According to rev-vdW-DF2, SiH$_3$CH$_3$* → SiH$_2$CH$_3$* + H* on Mo$_3$Si(110), Si-terminated, 3.0 CO nm⁻² precoverage (1.35 nm² cell) has a Si–H distance in the transition state, breaking bond of 1.73 angstrom, an imaginary frequency of the transition state (magnitude, rigid slab) of 66 cm⁻¹, a net QTAIM charge on the adsorbate in the transition state of -0.52 e and a ZPE correction to E$_a$,fwd of -0.04 eV.